Relaxed structures from a DFT study of Hf on Si's site near the interface of orthorhombic Hf0.5Zr0.5O2(100) on amorphous SiO2

They can include metastable forms and reference structures, such as a clean host or a free molecule. Learned potentials proposed many of the starting structures, and made any amorphous part.

A periodic cell (Hf26O174Si36Zr25, charge +2), relaxed in HSE06:
261
Lattice="11.3069 0 0 0.0483 11.343 0 0 0 25.8547" pbc="T T T"
O 8.738 5.726 0.023
O 2.841 5.864 0.018
O 9.721 8.053 0.005
O 6.798 1.005 0.146
O 11.313 10.14 0.108
O 4.867 7.627 0.212
O 7.239 8.738 0.238
O 9.353 1.835 0.314
O 5.018 4.168 0.348
O 2.58 10.962 0.281
O 0.317 6.543 0.518
Zr 9.145 4.029 1.04
Zr 2.413 1.61 1.136
Zr 4.695 5.823 1.244
Hf 3.586 9.292 1.151
Hf 5.961 2.769 1.317
Zr 0.049 8.469 1.257
Zr 6.856 10.636 1.263
Hf 10.463 0.501 1.428
Hf 1.399 5.084 1.393
Hf 8.29 7.313 1.371
O 4.318 1.571 1.703
O 8.802 10.688 1.737
O 11.014 3.87 1.783
O 6.596 6.2 1.85
O 1.906 8.439 1.989
O 7.703 3.311 2.415
O 5.347 10.054 2.421
O 0.883 1.042 2.48
O 2.051 3.294 2.493
O 3.127 5.529 2.54
O 8.875 5.576 2.629
O 9.943 7.841 2.574
O 6.51 0.998 2.731
O 4.198 7.867 2.699
O 11.037 10.155 2.713
O 7.532 8.629 2.938
O 3.014 10.814 2.927
O 9.804 1.673 3.043
O 5.288 4.057 2.952
O 0.777 6.149 3.067
Zr 4.669 0.486 3.635
Zr 0.228 2.812 3.651
Zr 7.062 5.101 3.67
Zr 2.497 7.357 3.747
Zr 9.274 9.636 3.741
Hf 7.97 1.783 4.034
Hf 3.486 4.03 4.045
Hf 5.717 8.555 3.981
Hf 1.267 10.849 4.017
Hf 10.288 6.277 4.078
O 3.577 1.978 4.444
O 10.366 4.215 4.517
O 5.863 6.511 4.483
O 1.329 8.803 4.55
O 8.151 11.081 4.518
O 0.528 1.261 5.018
O 7.319 3.532 5.04
O 5.092 10.314 5.013
O 2.823 5.774 5.091
O 9.599 8.063 5.073
O 1.714 3.519 5.231
O 8.506 5.792 5.249
O 6.226 1.258 5.332
O 3.984 8.053 5.283
O 10.759 10.346 5.287
O 9.209 2.001 5.733
O 4.731 4.234 5.7
O 0.232 6.524 5.723
O 7.017 8.806 5.653
O 2.532 11.087 5.676
Zr 2.327 1.779 6.307
Zr 9.115 4.047 6.339
Zr 4.603 6.317 6.328
Zr 0.091 8.613 6.324
Zr 6.882 10.86 6.309
Hf 10.375 0.606 6.641
Hf 8.139 7.402 6.634
Hf 3.669 9.668 6.639
Hf 5.875 2.846 6.687
Hf 1.379 5.107 6.676
O 6.448 6.223 7.117
O 1.942 8.568 7.147
O 4.152 1.73 7.183
O 10.961 3.975 7.164
O 8.695 10.821 7.182
O 0.85 1.109 7.582
O 5.428 10.22 7.647
O 7.64 3.414 7.716
O 3.156 5.651 7.68
O 9.913 7.932 7.654
O 11.041 10.202 7.847
O 2 3.38 7.94
O 8.781 5.671 7.863
O 4.287 7.966 7.87
O 6.537 1.146 7.986
O 0.774 6.253 8.34
O 7.533 8.562 8.314
O 9.787 1.754 8.407
O 5.255 3.949 8.409
O 3.086 10.818 8.359
Zr 6.953 5.197 8.946
Zr 2.518 7.418 8.904
Zr 9.234 9.719 8.919
Zr 4.766 0.625 8.984
Zr 0.193 2.872 8.971
Hf 10.231 6.391 9.208
Hf 1.244 10.8 9.171
Hf 5.72 8.685 9.308
Hf 7.952 1.908 9.38
Hf 3.439 4.011 9.378
O 5.722 6.595 9.682
O 1.225 8.75 9.659
O 10.321 4.334 9.825
O 3.558 1.953 9.997
O 8.328 11.269 9.975
O 0.656 1.204 10.095
O 9.615 8.138 10.237
O 5.186 10.454 10.242
O 2.748 5.812 10.257
O 7.318 3.689 10.413
O 8.431 5.954 10.424
O 10.734 10.363 10.377
O 3.907 8.184 10.536
O 6.213 1.434 10.643
O 1.63 3.529 10.631
O 7.051 8.954 10.929
O 4.683 4.299 11.048
O 11.33 6.539 11.017
O 9.177 2.202 11.149
O 2.282 10.833 11.114
Zr 2.187 1.533 11.528
Zr 9.043 4.27 11.526
Zr 4.459 6.396 11.458
Zr 0.134 8.649 11.463
Hf 9.996 0.397 11.683
Zr 6.741 10.948 11.708
Hf 1.249 5.261 11.875
Hf 8.241 7.55 11.856
Hf 5.899 3.029 12.142
O 6.383 6.406 12.15
O 1.827 8.218 12.283
Hf 3.349 9.488 12.345
O 10.882 3.993 12.49
O 0.287 1.478 12.592
O 8.459 11.12 12.598
O 3.022 5.818 12.851
O 9.896 8.179 12.89
O 10.97 10.319 12.95
O 3.466 0.973 12.972
O 8.769 5.799 13.026
O 5.167 10.383 13.087
O 6.073 1.254 13.158
O 7.436 3.819 13.235
O 4.61 7.764 13.168
O 1.891 3.273 13.287
Si 0.279 2.867 13.399
O 7.285 8.309 13.522
O 4.518 3.41 13.573
Si 6.098 7.267 13.567
Si 4.781 0.487 13.802
O 0.814 5.847 13.781
Si 10.331 9.277 14.033
Si 7.776 5.164 14.171
O 2.69 9.854 14.186
Si 2.284 6.128 14.347
Si 3.162 3.502 14.407
O 6.447 6.043 14.601
O 10.958 2.682 14.817
O 0.296 8.715 14.833
O 9.193 9.601 15.128
O 2.899 4.885 15.188
O 2.521 7.45 15.222
Si 1.858 8.938 15.209
O 4.724 0.612 15.425
O 2.866 2.338 15.491
O 8.585 4.985 15.551
O 0.25 0.321 15.968
Si 10.982 1.809 16.172
Si 4.09 1.78 16.387
O 5.103 3.054 16.515
O 9.431 7.362 16.48
O 9.433 1.714 16.602
Si 9.193 8.961 16.632
O 1.752 9.614 16.7
Si 9.303 5.783 16.783
O 10.715 5.051 17.056
Si 0.496 10.541 17.14
O 0.521 2.681 17.234
O 10.433 9.691 17.391
O 7.797 9.207 17.451
O 7.425 3.048 17.622
Si 5.937 3.612 17.781
O 3.634 1.37 17.899
Si 8.723 2.197 17.967
O 6.002 5.221 17.994
Si 11.1 3.852 18.078
O 8.542 5.588 18.188
O 0.716 0.072 18.488
O 8.28 0.866 18.747
O 9.802 3.128 18.76
Si 7.17 8.978 18.943
Si 7.166 5.839 18.97
O 5.257 2.982 19.099
O 0.802 4.419 19.176
O 7.171 7.408 19.279
O 5.62 9.36 19.272
Si 4.067 1.935 19.378
O 1.511 7.016 19.39
O 0.529 9.357 19.897
O 3.174 9.025 20.05
O 8.054 9.876 19.964
Si 0.36 10.95 19.979
Si 8.571 0.036 20.088
Si 1.386 5.571 20.1
O 4.638 0.741 20.286
Si 1.728 8.368 20.25
O 2.979 2.664 20.365
O 7.049 5.048 20.373
O 10.185 11.34 20.399
O 2.862 5.216 20.637
Si 4.702 9.034 20.572
O 1.256 0.242 21.117
O 7.904 0.866 21.276
O 5.036 7.625 21.316
Si 3.311 3.882 21.413
O 0.439 5.697 21.418
O 4.888 3.915 21.634
Si 6.367 4.534 21.736
O 1.494 8.051 21.833
O 4.894 10.099 21.787
Si 4.646 0.351 21.856
O 7.283 3.312 22.273
Si 7.274 1.709 22.458
Si 0.527 6.931 22.452
Si 1.685 0.604 22.608
O 3.288 0.746 22.634
O 5.789 1.123 22.693
O 6.215 5.785 22.765
Si 5.253 7.088 22.823
O 2.588 3.879 22.882
O 10.347 7.216 22.982
O 1.02 1.96 23.214
O 3.829 6.8 23.554
O 6.043 8.189 23.738
O 1.304 10.802 23.687
O 8.187 1.427 23.775
O 1.23 6.57 23.912
Si 1.773 3.118 24.059
Si 2.663 6.985 24.676
Hf 10.33 6.464 24.817
O 10.651 4.333 24.889
O 0.739 4.044 25.084
Si 7.994 1.859 25.286
O 2.688 2.662 25.313
O 2.52 8.45 25.332
Si 5.845 8.634 25.253
Si 1.186 11.003 25.266
O 7.491 3.347 25.666
O 5.215 10.066 25.675
O 0.604 1.109 25.818

A periodic cell (Hf26O174Si36Zr25, charge +2), relaxed in HSE06:
261
Lattice="11.3069 0 0 0.0483 11.343 0 0 0 25.8547" pbc="T T T"
O 2.835 5.911 0.02
O 9.728 8.014 0.001
O 8.829 5.669 0.076
O 11.301 10.164 0.114
O 6.777 1.014 0.167
O 4.884 7.612 0.209
O 7.247 8.738 0.247
O 9.332 1.886 0.346
O 2.57 11.049 0.295
O 4.928 4.139 0.36
O 0.393 6.664 0.58
Zr 2.304 1.744 1.088
Zr 9.101 4 1.156
Zr 4.67 5.825 1.242
Hf 3.571 9.343 1.168
Hf 5.899 2.769 1.342
Zr 11.325 8.521 1.287
Zr 6.84 10.631 1.265
Hf 10.439 0.521 1.436
Hf 1.368 5.091 1.358
Hf 8.285 7.296 1.366
O 4.217 1.601 1.661
O 8.786 10.71 1.733
O 6.594 6.164 1.83
O 10.982 3.895 1.871
O 1.886 8.501 1.998
O 5.325 10.068 2.421
O 0.875 1.066 2.462
O 2.017 3.318 2.533
O 7.651 3.311 2.467
O 3.097 5.54 2.53
O 9.909 7.853 2.586
O 6.442 1.024 2.738
O 8.845 5.579 2.677
O 4.182 7.875 2.689
O 10.999 10.191 2.735
O 7.503 8.636 2.93
O 9.775 1.698 3.047
O 5.252 4.07 2.963
O 2.998 10.78 2.962
O 0.761 6.156 3.08
Zr 4.612 0.493 3.632
Zr 0.205 2.832 3.686
Zr 7.027 5.116 3.699
Zr 2.472 7.369 3.731
Zr 9.24 9.639 3.757
Hf 5.69 8.576 3.982
Hf 1.247 10.85 4.026
Hf 7.931 1.79 4.055
Hf 3.454 4.052 4.053
Hf 10.279 6.288 4.095
O 3.554 1.995 4.454
O 5.836 6.532 4.482
O 8.116 11.09 4.512
O 10.349 4.233 4.554
O 1.296 8.807 4.555
O 0.511 1.262 5.023
O 5.073 10.336 5.017
O 7.295 3.547 5.066
O 2.801 5.793 5.094
O 9.579 8.072 5.084
O 1.692 3.53 5.255
O 8.483 5.804 5.27
O 3.962 8.072 5.281
O 10.733 10.355 5.299
O 6.214 1.274 5.351
O 9.191 2.011 5.736
O 4.711 4.252 5.707
O 0.209 6.535 5.744
O 7 8.818 5.652
O 2.512 11.097 5.685
Zr 2.312 1.788 6.319
Zr 4.58 6.335 6.332
Zr 0.074 8.624 6.336
Zr 6.86 10.874 6.319
Zr 9.096 4.062 6.356
Hf 10.356 0.616 6.648
Hf 8.118 7.414 6.642
Hf 3.651 9.68 6.645
Hf 5.857 2.863 6.697
Hf 1.36 5.12 6.69
O 6.427 6.234 7.123
O 4.135 1.744 7.192
O 10.943 3.988 7.184
O 1.927 8.58 7.153
O 8.678 10.831 7.184
O 0.832 1.121 7.59
O 7.624 3.423 7.732
O 3.14 5.663 7.685
O 9.895 7.943 7.663
O 5.41 10.23 7.652
O 8.762 5.683 7.875
O 4.272 7.977 7.874
O 11.025 10.214 7.855
O 6.52 1.156 7.993
O 1.984 3.391 7.955
O 7.516 8.575 8.318
O 9.772 1.763 8.414
O 5.24 3.961 8.42
O 0.762 6.266 8.354
O 3.071 10.832 8.364
Zr 2.506 7.427 8.912
Zr 9.219 9.729 8.925
Zr 4.753 0.635 8.991
Zr 0.179 2.882 8.982
Zr 6.938 5.207 8.956
Hf 10.216 6.402 9.217
Hf 1.229 10.813 9.176
Hf 5.707 8.695 9.314
Hf 7.937 1.919 9.387
Hf 3.426 4.02 9.389
O 5.711 6.606 9.69
O 1.215 8.763 9.661
O 10.312 4.346 9.837
O 3.544 1.963 10.005
O 8.308 11.277 9.976
O 0.645 1.215 10.105
O 9.605 8.15 10.243
O 5.173 10.462 10.247
O 2.739 5.822 10.265
O 7.309 3.7 10.425
O 8.421 5.964 10.433
O 10.72 10.375 10.381
O 3.899 8.193 10.542
O 6.2 1.445 10.643
O 1.621 3.538 10.646
O 7.042 8.96 10.934
O 11.32 6.55 11.025
O 4.675 4.307 11.056
O 2.271 10.842 11.12
O 9.168 2.209 11.154
Zr 2.18 1.541 11.538
Zr 9.036 4.279 11.533
Zr 4.453 6.402 11.467
Zr 0.13 8.661 11.466
Hf 9.995 0.408 11.691
Zr 6.742 10.957 11.703
Hf 1.24 5.273 11.883
Hf 8.237 7.56 11.864
Hf 5.898 3.04 12.148
O 6.38 6.408 12.158
O 1.824 8.225 12.282
Hf 3.349 9.496 12.338
O 10.878 4.001 12.501
O 0.282 1.487 12.601
O 8.458 11.12 12.599
O 3.017 5.818 12.857
O 9.898 8.185 12.894
O 3.47 0.978 12.973
O 8.768 5.809 13.029
O 10.975 10.326 12.951
O 5.17 10.386 13.078
O 6.078 1.259 13.152
O 7.438 3.827 13.244
O 4.607 7.766 13.174
O 1.89 3.271 13.303
Si 0.276 2.876 13.41
O 7.281 8.313 13.529
O 4.52 3.416 13.58
Si 6.096 7.269 13.575
Si 4.788 0.488 13.795
O 0.812 5.851 13.792
Si 10.341 9.281 14.035
Si 7.781 5.172 14.178
O 2.699 9.856 14.181
Si 3.165 3.501 14.417
Si 2.284 6.126 14.354
O 6.452 6.048 14.611
O 10.951 2.684 14.826
O 0.308 8.72 14.832
O 9.204 9.604 15.129
O 2.897 4.884 15.197
O 2.531 7.45 15.221
Si 1.872 8.938 15.206
O 4.748 0.608 15.415
O 2.892 2.337 15.503
O 8.605 4.996 15.549
O 0.297 0.322 15.952
Si 11.013 1.801 16.175
Si 4.125 1.774 16.383
O 5.135 3.051 16.519
O 9.466 7.365 16.484
O 9.475 1.67 16.63
Si 9.223 8.965 16.633
O 1.78 9.609 16.697
Si 9.337 5.785 16.779
O 10.751 5.051 17.044
Si 0.53 10.545 17.131
O 0.556 2.682 17.225
O 10.461 9.707 17.381
O 7.831 9.208 17.455
O 7.476 3.042 17.594
Si 5.987 3.593 17.781
O 3.689 1.335 17.89
Si 8.764 2.191 17.979
O 6.043 5.201 18.021
Si 11.139 3.855 18.07
O 8.583 5.578 18.185
O 0.754 0.086 18.473
O 8.307 0.887 18.793
O 9.843 3.133 18.757
Si 7.21 8.969 18.945
Si 7.216 5.831 18.98
O 5.335 2.925 19.095
O 0.843 4.417 19.167
O 7.235 7.4 19.287
O 5.649 9.318 19.252
Si 4.138 1.883 19.366
O 1.584 6.998 19.387
O 0.58 9.329 19.811
O 8.076 9.88 19.971
Si 0.416 10.919 19.954
Si 8.626 0.028 20.109
Si 1.46 5.553 20.09
O 3.216 9.012 20.097
Si 1.762 8.354 20.246
O 4.702 0.686 20.275
O 3.048 2.614 20.343
O 7.118 5.05 20.39
O 10.245 11.304 20.391
O 2.948 5.176 20.576
Si 4.759 8.995 20.571
O 1.341 0.141 21.104
O 8.008 0.847 21.332
O 5.087 7.582 21.311
Si 3.388 3.847 21.364
O 0.547 5.672 21.428
O 4.96 3.885 21.604
Si 6.425 4.525 21.742
Si 4.734 0.297 21.844
O 1.458 8.07 21.821
O 5.025 10.053 21.777
O 7.347 3.309 22.282
Si 7.334 1.707 22.474
Si 0.554 6.908 22.463
Si 1.773 0.505 22.593
O 3.373 0.625 22.641
O 5.847 1.115 22.676
O 2.662 3.836 22.822
O 6.242 5.761 22.787
Si 5.293 7.074 22.831
O 10.365 7.107 23.006
O 1.131 1.869 23.155
O 3.859 6.821 23.555
O 6.077 8.18 23.745
O 1.337 10.75 23.7
O 8.205 1.452 23.824
Si 1.62 3.218 23.891
O 1.276 6.651 23.938
O 0.21 4.13 23.987
Si 2.711 7.046 24.689
Hf 10.422 6.417 24.871
Si 7.963 1.89 25.324
O 11.164 4.457 25.34
O 2.59 8.518 25.334
Si 5.853 8.626 25.258
Si 1.182 11.014 25.267
O 2.2 3.103 25.42
O 7.445 3.367 25.722
O 5.226 10.063 25.677
O 0.561 1.123 25.782

A periodic cell (Hf26O174Si36Zr25, charge +1, net moment 1 μB), relaxed in HSE06:
261
Lattice="11.3069 0 0 0.0483 11.343 0 0 0 25.8547" pbc="T T T"
O 8.58 5.775 0.04
O 9.67 8.05 0.008
O 2.84 6 0.059
O 11.27 10.136 0.1
O 6.716 1 0.184
O 4.848 7.652 0.208
O 7.208 8.768 0.244
O 9.269 1.833 0.361
O 4.842 4.141 0.431
O 2.492 10.954 0.385
O 0.243 6.486 0.502
Zr 2.36 1.798 0.934
Zr 9.074 4.044 1.06
Zr 11.316 8.451 1.243
Hf 3.541 9.326 1.155
Hf 1.408 5.023 1.297
Zr 4.641 5.872 1.268
Zr 6.82 10.642 1.289
Hf 10.45 0.509 1.42
Hf 5.859 2.755 1.362
Hf 8.226 7.339 1.394
O 4.188 1.585 1.785
O 10.956 3.86 1.769
O 8.771 10.694 1.757
O 6.544 6.208 1.881
O 1.872 8.391 1.938
O 5.301 10.041 2.421
O 0.884 1.044 2.451
O 2.003 3.315 2.52
O 7.631 3.296 2.455
O 3.082 5.518 2.538
O 8.825 5.584 2.64
O 9.899 7.851 2.569
O 4.164 7.837 2.696
O 11.014 10.15 2.697
O 6.433 0.991 2.754
O 5.25 4.051 3.006
O 7.485 8.646 2.95
O 2.994 10.677 3.007
O 9.775 1.658 3.057
O 0.734 6.158 3.067
Zr 4.57 0.475 3.626
Zr 0.198 2.807 3.617
Zr 7.021 5.096 3.685
Zr 2.433 7.343 3.717
Zr 9.248 9.647 3.731
Hf 7.923 1.783 4.034
Hf 3.434 4.03 4.046
Hf 5.66 8.559 3.985
Hf 1.227 10.859 3.995
Hf 10.273 6.271 4.061
O 3.529 1.976 4.483
O 10.331 4.213 4.518
O 5.827 6.516 4.502
O 1.268 8.792 4.531
O 8.111 11.08 4.519
O 0.497 1.269 5.018
O 5.063 10.319 5.029
O 7.285 3.535 5.066
O 2.788 5.779 5.091
O 9.569 8.065 5.066
O 1.676 3.525 5.248
O 8.47 5.793 5.256
O 3.943 8.059 5.283
O 10.72 10.356 5.275
O 6.203 1.265 5.353
O 9.171 2.005 5.737
O 4.689 4.239 5.72
O 0.19 6.522 5.736
O 6.979 8.805 5.66
O 2.486 11.087 5.688
Zr 2.299 1.783 6.303
Zr 9.091 4.052 6.327
Zr 4.574 6.322 6.317
Zr 0.064 8.616 6.303
Zr 6.852 10.864 6.302
Hf 10.35 0.615 6.625
Hf 8.114 7.406 6.62
Hf 3.641 9.674 6.629
Hf 5.849 2.854 6.686
Hf 1.35 5.111 6.669
O 6.421 6.23 7.124
O 1.915 8.566 7.139
O 4.123 1.739 7.199
O 10.934 3.979 7.172
O 8.671 10.83 7.179
O 0.817 1.117 7.589
O 9.886 7.943 7.65
O 7.617 3.421 7.726
O 3.129 5.655 7.682
O 5.4 10.227 7.656
O 11.021 10.208 7.834
O 1.974 3.386 7.949
O 8.761 5.679 7.863
O 4.263 7.973 7.871
O 6.511 1.152 7.994
O 0.753 6.261 8.346
O 7.512 8.572 8.316
O 9.764 1.76 8.41
O 5.237 3.961 8.419
O 3.061 10.824 8.361
Zr 6.934 5.209 8.937
Zr 2.494 7.424 8.892
Zr 9.213 9.73 8.904
Zr 4.74 0.632 8.979
Zr 0.168 2.88 8.965
Hf 10.209 6.407 9.197
Hf 1.216 10.818 9.156
Hf 5.699 8.7 9.3
Hf 7.928 1.921 9.37
Hf 3.418 4.024 9.367
O 5.707 6.61 9.685
O 1.212 8.767 9.652
O 10.31 4.351 9.831
O 3.537 1.966 9.998
O 8.305 11.279 9.972
O 0.634 1.215 10.101
O 9.602 8.153 10.233
O 2.734 5.823 10.254
O 5.16 10.462 10.254
O 7.303 3.703 10.419
O 8.416 5.969 10.418
O 10.715 10.376 10.365
O 3.892 8.195 10.537
O 6.195 1.448 10.641
O 1.611 3.54 10.636
O 7.033 8.966 10.931
O 4.668 4.31 11.046
O 11.319 6.557 11.013
O 9.165 2.216 11.144
O 2.271 10.851 11.11
Zr 4.454 6.405 11.45
Zr 0.13 8.666 11.45
Zr 2.175 1.548 11.523
Zr 9.035 4.283 11.515
Hf 9.989 0.414 11.671
Zr 6.738 10.965 11.697
Hf 8.236 7.567 11.846
Hf 1.234 5.272 11.864
Hf 5.899 3.05 12.129
O 6.381 6.407 12.15
O 1.822 8.246 12.279
Hf 3.356 9.507 12.312
O 10.867 4.006 12.506
O 0.275 1.494 12.596
O 8.456 11.131 12.592
O 3.008 5.828 12.836
O 9.895 8.197 12.885
O 10.974 10.338 12.935
O 3.467 1.004 12.967
O 8.771 5.819 13.008
O 6.078 1.276 13.148
O 5.164 10.406 13.084
O 7.441 3.834 13.235
O 4.611 7.77 13.163
O 1.884 3.288 13.286
Si 0.272 2.88 13.406
O 7.284 8.317 13.521
O 4.522 3.437 13.57
Si 6.099 7.272 13.563
Si 4.783 0.514 13.792
O 0.804 5.867 13.774
Si 10.346 9.294 14.019
Si 7.79 5.181 14.159
O 2.709 9.875 14.163
Si 2.278 6.143 14.328
Si 3.161 3.526 14.392
O 6.462 6.054 14.605
O 10.976 2.682 14.837
O 0.315 8.74 14.818
O 9.219 9.621 15.126
O 2.893 4.906 15.177
O 2.537 7.463 15.195
Si 1.883 8.952 15.181
O 4.748 0.664 15.415
O 2.878 2.37 15.486
O 8.634 5.014 15.52
O 0.332 0.32 15.964
Si 11.034 1.793 16.182
Si 4.113 1.833 16.376
O 5.104 3.127 16.526
O 9.501 7.375 16.462
O 9.495 1.635 16.632
Si 9.248 8.971 16.624
Si 9.368 5.794 16.749
O 1.803 9.598 16.684
O 10.775 5.048 17.026
Si 0.563 10.535 17.136
O 0.559 2.674 17.247
O 7.85 9.206 17.442
O 10.488 9.701 17.382
O 7.497 3.098 17.466
Si 6.013 3.615 17.773
O 3.659 1.411 17.88
Si 8.74 2.215 17.933
Si 11.134 3.856 18.071
O 6.071 5.207 18.11
O 8.614 5.596 18.154
O 0.814 0.045 18.486
O 9.816 3.145 18.729
O 8.181 0.963 18.765
Si 7.19 8.972 18.918
Si 7.287 5.848 19.01
O 5.436 2.858 19.072
O 0.82 4.414 19.188
O 5.602 9.226 19.18
O 7.307 7.419 19.304
Si 4.173 1.898 19.357
O 1.543 6.991 19.452
O 0.573 9.358 19.938
O 7.96 9.952 19.95
Si 0.38 10.952 19.966
Si 8.544 0.086 20.062
O 3.2 9.003 20.129
O 4.684 0.625 20.183
Si 1.382 5.542 20.157
O 10.167 11.313 20.227
Si 1.748 8.348 20.311
O 3.15 2.653 20.391
O 7.298 5.1 20.438
Si 4.76 8.959 20.546
O 2.829 5.174 20.741
O 1.153 0.315 21.145
O 8.021 0.905 21.325
O 5.08 7.554 21.305
Si 3.473 3.879 21.436
O 5.049 4.056 21.426
O 0.397 5.68 21.44
O 5.103 10.037 21.711
Si 4.716 0.265 21.762
Si 6.512 4.594 21.75
O 1.484 8.024 21.883
O 7.342 3.334 22.326
O 3.323 0.517 22.493
Si 7.295 1.727 22.47
Si 0.513 6.898 22.492
Si 1.727 0.604 22.609
O 5.788 1.162 22.569
O 6.287 5.806 22.816
Si 5.28 7.082 22.841
O 3.009 3.807 22.998
O 10.337 7.209 23.012
O 1.271 2.04 23.21
O 3.843 6.807 23.55
O 6.033 8.218 23.742
O 1.29 10.828 23.694
O 8.11 1.409 23.835
O 1.24 6.501 23.925
Si 2.294 2.915 24.16
Si 2.659 7.033 24.657
Hf 10.234 6.447 24.84
O 3.226 1.886 24.98
O 10.028 4.358 24.976
Si 7.909 1.87 25.337
O 2.497 8.515 25.261
Si 5.815 8.666 25.257
Si 1.168 10.996 25.278
O 1.648 3.63 25.535
O 7.366 3.341 25.724
O 5.177 10.09 25.681
O 0.555 1.115 25.774
